| compound | system | method | mean qB(Pr) [e] | mean qB(Zr) [e] | mean qB(O) [e] |
|---|---|---|---|---|---|
| antipolar orthorhombic (Pbca) ZrO2 with Pr on 12.5% of the cation sites and compensating vacancies on 3.12% of the O sites | stress-free, one quasi-random Zr28Pr4O62 cell | r2SCAN+rVV10 | 2.23 | 2.68 | -1.35 |